DFT results

Formula, Symmetry, System, Functional, Remark, Result
Li2MgIn, Fm-3m, "(110) surface, 7.0 Å film", GGA-PBEsol, -, electron work function 3.77 eV
UAg2Tl2Se4, C2/m, "(010)-oriented surface, 8.3 Å thick film", PET-OMat-S (machine-learned potential), -, surface energy γ 0.38 J m⁻²
Sc2NbSi2, P4/mbm, "substitutional Zr impurity at the Nb site (ZrNb), 1/6 substitution", HISS, -, electronic DOS in a window of about ±0.4 eV centered on the Fermi energy 0.511 states/eV per atom
ZrAgInSn, Pmmm, -, r²SCAN, -, mean atomic volume 21.0 Å³/atom
PtPb2, I4/mcm, "(100)-oriented surface, 10.5 Å thick film", SevenNet-l3i5 (machine-learned potential), -, surface energy γ 0.33 J m⁻²
SrPtGa6, P4/mmm, "neutral Pt on the Ga site (PtGa) (5-fold site), 32-atom simulation cell, with respect to the elemental phases", r2SCAN+D3(BJ)+SOC, doubtful: it includes the strain energy of another functional's geometry, ΔE_f -1.13 eV
Ta10Ga6C, P-31m, -, HSE, -, electronic DOS in a window of about ±0.4 eV centered on the Fermi energy 0.372 states/eV per atom
Mg2CuAs2O8, P-1, "neutral F interstitial (F_i), cell size N_atoms = 26", r²SCAN, -, largest atomic shift in the host crystal 0.578 angstrom